DFT results

DFT-LDA gives LiSc2BiO6 [R3] (remark: doubtful) a hole mass (harmonic mean over directions) of 2.602 m_e. HISS gives Fe<sub>5</sub>Ni [P4/mmm, No. 123] (uniaxially strained by -3% along [001]) (remark: not the ground state) a volume of 12.2 Å³/atom. r²SCAN predicts that BaBe<sub>2</sub>As<sub>2</sub> [I4/mmm, No. 139] has an electron effective mass of 0.50 m_e. TPSSh predicts that Fr<sub>4</sub>BiAsSb<sub>4</sub> [Fmm2, No. 42] has a calculated smallest direct gap of 0.849 eV. r²SCAN predicts that VAl [P2<sub>1</sub>/m, No. 11] (at the lattice parameters of NbAl) has a mean distance to the nearest neighbour of 2.631 Å and a mean distance from the V site to its 12 nearest neighbours of 2.875 Å. GGA-PBEsol gives ordered In<sub>0.8</sub>Ga<sub>0.2</sub>As [Imm2, No. 44] a shear modulus (Hill average) of 28.81 GPa, a Young's modulus (Hill average) of 74.08 GPa, a Poisson's ratio (Hill average) of 0.286, a Vickers hardness (empirical estimate) of 4.350 GPa, a longitudinal speed of sound in a polycrystal of 4.159 km/s and a transverse speed of sound in a polycrystal of 2.278 km/s. MACE-MPA-0+D3(BJ) (machine-learned potential) gives HfTiZr<sub>2</sub>S<sub>6</sub>Se<sub>2</sub> [Cm, No. 8] a bulk modulus of 40 GPa. r2SCAN+D3(BJ)-ATM gives AgAl<sub>3</sub>As<sub>2</sub>Se<sub>2</sub> [P-4m2, No. 115] an electron effective mass of 0.17 m_e. GGA-PBEsol gives La<sub>2</sub>O<sub>3</sub> [P4<sub>2</sub>/mcm, No. 132] a mean electronic relative permittivity of 4.610 and a long-wavelength refractive index (mean over directions) of 2.147. Measurements on La2O3 (P-3m1) find an electronic permittivity of 4 (refractive index squared). Measurements on La2O3 (phase not stated) find a refractive index of 1.88 (at 525 nm, approximate, for 500-550 nm). DFT-LDA predicts that HfVI<sub>6</sub> [C2/m, No. 12] (+0.75% isotropic strain within the (0001) plane) has a calculated band gap of 0.51 eV. MACE-MPA-0+D3(BJ) (machine-learned potential) gives Cs2SnSe3 [Cmcm] (remark: without LO-TO splitting) a highest zone-center phonon of 230 cm-1. HSE predicts that Cs<sub>2</sub>SrMg<sub>2</sub>S<sub>4</sub> [C2/m, No. 12] (+1.6% biaxial (001) strain at constant perpendicular cell length) has a calculated band gap of 3.60 eV.